Calculated properties

compound  space group  case  method  remark  result
hydroxylated m-HfO2(001) slab with 7.6 bridge-bonded OH per nm² of surface  -  C atom (in C2H6HfN; bonded to 3 H and N; one of 2 alike) of the adsorbed product of the step O-H* + (O)2Hf(NMe2)2* → (O)3Hf(NMe2)* + HNMe2 (earlier: Hf(NMe2)4 binds at O-H and loses NMe2 as HNMe2, then the grafted group loses NMe2 as HNMe2 to another O-H), adsorbate coverage of 0.95 per nm²  PBEsol ΔSCF on r2SCAN+rVV10 geometries  its lab check passed, but had no case like this; the product may have lower forms  C 1s binding energy (referenced to the vacuum level of the adsorbate-free surface, calibrated to one measured line) 290.15 eV
Al3 N4 Y1  Cm, monoclinic  cadmium at the aluminum position (CdAl), atomically ordered alloy, substitution at the 2a Wyckoff site, 4 neighbouring N atoms, average site–N distance 1.96 Å  DD-RSH-CAM  -  distance between Cd and its nearest neighbor N in the +1 charge state 2.22 Å; magnitude of the Cd displacement from its lattice site for defect charge +1 0.16 Å; distance between Cd and its nearest neighbor N in the 0 charge state 2.21 Å; magnitude of the Cd displacement from its lattice site for defect charge 0 0.19 Å; distance between Cd and its nearest neighbor N in the -1 charge state 2.24 Å; magnitude of the Cd displacement from its lattice site for defect charge -1 0.06 Å
Q³ α-cristobalite SiO2(101) surface (4.9 SiOH nm⁻²)  -  band of the Si-O stretch of OH bonded to Si (one mode per cell) at the reacting site after the step Hf-O-H* + Ti(OMe)4 → Hf-O-Ti(OMe)3* + MeOH (earlier: HfCl4 binds at O-H and loses Cl as HCl, then H2O replaces the grafted group's Cl with OH, releasing HCl (three times)), 1.6 nm² per periodic cell  rev-vdW-DF2  the product may have lower forms  bond length averaged over the stretching bonds 1.629 Å
Si monovacancy in the vicinity of the Si0.75Ge0.25(110)/SiO2 interface with Si0.75Ge0.25 biaxially strained to the Si lattice parameter  -  0.8 Å deep on the Si0.75Ge0.25 side of interface 1, 1 O + 3 Si nearest neighbours, E_F = E_VBM(Si0.75Ge0.25), referenced to elemental Si  HSE06  one site in one model; includes a wider rearrangement of the stack; not checked against measurements  formation energy (q = +1) 2.31 eV; formation energy (q = -1) 2.79 eV; formation energy (q = -2) 3.98 eV
clean C54 TiSi2(001) surface  -  surface Ti atom (bonded to 8 Si, and to C of the adsorbate; 0.1 Å below the adsorbate-free surface's top heavy atom; one of 2 alike) beside reacted CF2 (split into CF (on Si and Ti) and F (on Ti)), adsorbate coverage of 0.64 per nm²  r2SCAN ΔSCF on r2SCAN+rVV10 geometries  its lab check passed, but had no case like this; the thin slab distorts; the surface is metastable, as it has a lower form; its calibration, in a metal, may not carry over; other products may be lower  E_B(Ti 2p3/2) (E_F = 0, calibrated to one experimental line) 453.78 eV
aqueous oxidation of the Si-P bond of SiH2(OH)-PH2 (a cluster model of phosphorus-doped silicon) by ClO⁻  -  3 additional H2O treated explicitly, etchant at 1 mol dm⁻³, oxidation in one elementary step as an alternative to the lowest route found  LC-ωPBE-D3(BJ)/SMD//B3LYP-D4  this method missed its lab check; only the oxidant's O transfer was searched, and its Cl transfer may be much faster  largest free energy barrier at 25 °C measured from the reactants or any preceding minimum 69.5 kJ/mol
an extra La atom in amorphous W2C  -  relaxed from the largest voids, mean over sites  r²SCAN  a learned potential made the glass  Bader partial charge of lanthanum at rest, not at the saddle point 1.31 e; atomic volume of La at its relaxed site from Bader analysis 17.9 Å^3; magnetic moment on La at its relaxed site 0 Bohr magnetons; relaxed NN distance around La 2.46 Å
bare Al(111) surface  -  F atom (bonded to 2 Al of the surface; one of 2 alike) of reacted ClF3 (split into Cl (on Al) and 3 × F (on Al)), adsorbate coverage of 0.91 per nm²  r2SCAN ΔSCF on r2SCAN+rVV10 geometries  not checked against measurements; other products may be lower  ΔE_B(F 1s) + Φ(adsorbate-free surface), relative to the average over 3 F bonded to Cl in gaseous ClF3 -3.49 eV; initial-state part of the F 1s shift (relative to F bonded to Cl in gaseous ClF3, a mean over 3 such atoms, after adding the adsorbate-free surface's work function) -1.22 eV; final-state (screening) part of the F 1s shift (relative to F bonded to Cl in gaseous ClF3, a mean over 3 such atoms, after adding the adsorbate-free surface's work function) -2.27 eV
hydroxylated α-phase Al2O3(0001) at 15.3 bridging OH per nm²  -  reaction O-H* + (O)2Zr(NMe2)2* → (O)3Zr(NMe2)* + HNMe2 (later ligand exchange; following O-H* + Zr(NMe2)4 → O-Zr(NMe2)3* + HNMe2 and then O-H* + O-Zr(NMe2)3* → (O)2Zr(NMe2)2* + HNMe2; the grafted Zr is bonded to two O and one OH of the surface), A_cell = 1.37 nm²  r2SCAN+rVV10  charges from the smooth valence density  effective Bader charge at the TS geometry of the O atom taking part in the reaction -1.50 e; effective Bader charge at the TS geometry of the H atom taking part in the reaction 0.59 e; effective Bader charge at the TS geometry of the Zr atom taking part in the reaction 2.52 e; effective Bader charge at the TS geometry of the N atom taking part in the reaction -1.30 e
SiO2 on the polar planes of GaN  -  N atom (bonded to 1 Ge at 1.89 Å and 3 Ga at 1.91 to 1.98 Å; bonded to the added Ge; 1.6 Å into the GaN from the interface at the Ga face (0001) of GaN) at a Ga dangling bond (backed by three N) with Ge in place of the Ga (charge +1; spin moment 1 μB; 0.7 Å into the GaN from the interface at the Ga face (0001) of GaN) in a stack  HSE06 ΔSCF  atoms' shifts narrowly missed their lab check; one small model of the interface; the mean of any spin-split line  E_B(N 1s, with defect) − E_B(N 1s, same atom without defect) 1.08 eV
Si(100)-(2×1), with one OH and one H on each dimer, and every OH on the same side of the row  -  recoil ejection of Si from the surface, kick along the outward normal to the Si atom, which has 4 Si-Si bonds to the surface and lies 3.26 Å below the highest atom, 1.18 nm² cell at 0 K, one trajectory after a recoil of 14.11 eV  r2SCAN molecular dynamics  -  mag. moment on the Si (atomic spheres, 53.76 fs) 0.36 Bohr magnetons; mag. moment on the Si (atomic spheres, 65.36 fs) 0.43 Bohr magnetons; mag. moment on the Si (atomic spheres, 77.36 fs) 0.48 Bohr magnetons; mag. moment on the Si (atomic spheres, 90.86 fs) 0.52 Bohr magnetons; mag. moment on the Si (atomic spheres, 105.86 fs) 0.56 Bohr magnetons; mag. moment on the Si (atomic spheres, 120.86 fs) 0.57 Bohr magnetons
indium gallium oxide (amorphous, 1 In per 5 Ga)  -  O atom (neighbours Ga at 1.84 Å (which has 4 O), Ga at 1.90 Å (5 O), In at 2.13 Å (5 O)), sample 5, generated by quenching, no defect introduced  r²SCAN  not checked against measurements; a learned potential made the glass  initial-state ΔBE(O 1s) vs. the O mean in the defect-free film 0.19 eV